Computed values

crystal & symmetry & case & functional & remark & result & experiment \\
\hline
AgAl$_3$ intermetallic & Pmmm & cell parameters taken from NiAl$_3$ & EAM (force field) & doubtful: it relaxed to a cell whose proportions differ from the given one's by over 8% & lowest q = 0 optical phonon frequency ν$_{opt}$ (minus sign if imaginary) 115.3 cm-1 & - \\
NiCu$_4$ intermetallic & I4/m & (001) plane strained biaxially by +1.2% & PET-OMAD-S (machine-learned potential) & - & lowest q = 0 optical phonon frequency ν$_{opt}$ (minus sign if imaginary) 162.3 cm-1 & - \\
W$_2$CuPt intermetallic & P4/mmm & - & PET-MAD-S 1.6 (machine-learned potential) & - & lowest q = 0 optical phonon frequency ν$_{opt}$ (minus sign if imaginary) 105.2 cm-1 & - \\
lutetium copper germanide (LuCuGe) & P6$_3$mc & - & PBEsol & - & lowest q = 0 optical phonon frequency ν$_{opt}$ (minus sign if imaginary) 101.7 cm-1 & - \\
calcium titanium nitride (CaTiN$_2$) & I$\bar{4}$2d & - & PBEsol & - & lowest q = 0 optical phonon frequency ν$_{opt}$ (minus sign if imaginary) 156.2 cm-1; orientationally averaged electronic relative permittivity ε$_r$,∞ 7.052; long-wavelength refractive index n$_∞$ averaged over polarisation directions 2.655; extraordinary minus ordinary refractive index -0.071 & - \\
sodium aluminum selenide (NaAlSe$_2$) & R$\bar{3}$m & - & PBEsol & - & lowest q = 0 optical phonon frequency ν$_{opt}$ (minus sign if imaginary) 114.3 cm-1; orientationally averaged electronic relative permittivity ε$_r$,∞ 6.524; mean phonon thermal conductivity κ$_{ph}$ at a temperature of 300 K 3.781 W/mK; in-plane (⊥ c) lattice thermal conductivity at 300 K 4.581 W/mK; c-axis phonon thermal conductivity κ$_{ph}$ at T = 300 K 2.181 W/mK; Tr(κ$_L$)/3 at 300 K with zero isotopic mass variance 3.844 W/mK & - \\
copper silver cobalt bromide (CuAgCoBr$_4$) & I$\bar{4}$ & uniaxial strain ε = +3% along [110] & PBEsol & - & lowest q = 0 optical phonon frequency ν$_{opt}$ (minus sign if imaginary) 35.16 cm-1 & - \\
MgCdHg2Se4 & Cm & - & PBEsol & - & lowest q = 0 optical phonon frequency ν$_{opt}$ (minus sign if imaginary) 22.25 cm-1 & - \\
Sr2SiO4 & P21/m & - & MACE-MPA-0 (machine-learned potential) & - & lowest q = 0 optical phonon frequency ν$_{opt}$ (minus sign if imaginary) -45.52 cm-1 & - \\
magnesium selenide & R3m & - & r2SCAN & - & lowest q = 0 optical phonon frequency ν$_{opt}$ (minus sign if imaginary) 38.33 cm-1; orientationally averaged electronic relative permittivity ε$_r$,∞ 4.237; long-wavelength refractive index n$_∞$ averaged over polarisation directions 2.058; extraordinary minus ordinary refractive index 0.018 & MgSe (phase not stated): refractive index = 2.44 (at 589 nm); MgSe (rock-salt, Fm-3m): electronic permittivity = 5.95 \\
Al3PAs2 & Imm2 & -1.5% biaxial strain in the (001) plane & PBEsol & - & lowest q = 0 optical phonon frequency ν$_{opt}$ (minus sign if imaginary) 88.40 cm-1; mean phonon thermal conductivity κ$_{ph}$ at a temperature of 300 K 44.01 W/mK; Tr(κ$_L$)/3 at 300 K with zero isotopic mass variance 44.01 W/mK & - \\
La$_2$CoGa intermetallic & R3m & - & PET-OMat-S (machine-learned potential) & - & lowest q = 0 optical phonon frequency ν$_{opt}$ (minus sign if imaginary) 80.49 cm-1 & - \\
dicobalt diphosphate & C2/m & - & r2SCAN & - & lowest q = 0 optical phonon frequency ν$_{opt}$ (minus sign if imaginary) 86.06 cm-1 & - \\
AgInSn intermetallic & Cm & - & PBEsol & - & lowest q = 0 optical phonon frequency ν$_{opt}$ (minus sign if imaginary) 36.94 cm-1 & - \\
manganese cobalt germanide (MnCo$_2$Ge) & Fm$\bar{3}$m & uniaxial strain ε = +1.6% along [111] & PBEsol & - & lowest q = 0 optical phonon frequency ν$_{opt}$ (minus sign if imaginary) 208.4 cm-1 & - \\
HfZr2Co6Sn3 & Immm & - & r2SCAN & - & lowest q = 0 optical phonon frequency ν$_{opt}$ (minus sign if imaginary) 110.3 cm-1 & - \\
cesium silver phosphide (Cs$_3$Ag$_3$P$_2$) & R$\bar{3}$m & - & r2SCAN & - & lowest q = 0 optical phonon frequency ν$_{opt}$ (minus sign if imaginary) 43.25 cm-1; orientationally averaged electronic relative permittivity ε$_r$,∞ 6.112; long-wavelength refractive index n$_∞$ averaged over polarisation directions 2.472 & - \\
rubidium niobate & R3m & cell parameters taken from KNbO$_3$ & PBEsol & - & lowest q = 0 optical phonon frequency ν$_{opt}$ (minus sign if imaginary) 165.7 cm-1; orientationally averaged electronic relative permittivity ε$_r$,∞ 5.758; long-wavelength refractive index n$_∞$ averaged over polarisation directions 2.400; extraordinary minus ordinary refractive index -0.086 & - \\
Zn$_3$SSe$_2$ & P3m1 & - & MACE-MPA-0 (machine-learned potential) & - & lowest q = 0 optical phonon frequency ν$_{opt}$ (minus sign if imaginary) 33.58 cm-1 & - \\
TiIrRuCu intermetallic & Pmmm & - & PET-OMAD-S (machine-learned potential) & - & lowest q = 0 optical phonon frequency ν$_{opt}$ (minus sign if imaginary) 133.4 cm-1 & - \\
Hf4PdZn & Cmmm & - & GAM & - & lowest q = 0 optical phonon frequency ν$_{opt}$ (minus sign if imaginary) 98.34 cm-1 & - \\
Mg2ZnC3N6 & C2/m & at 16 GPa & PBEsol & - & lowest q = 0 optical phonon frequency ν$_{opt}$ (minus sign if imaginary) 153.6 cm-1 & - \\
calcium zirconium hafnium oxide (CaZrHf$_2$O$_7$) & C2 & - & r2SCAN & - & lowest q = 0 optical phonon frequency ν$_{opt}$ (minus sign if imaginary) 47.74 cm-1 & - \\
indium antimony telluride & Immm & under 0.5 GPa pressure & PBEsol & - & lowest q = 0 optical phonon frequency ν$_{opt}$ (minus sign if imaginary) 42.55 cm-1 & - \\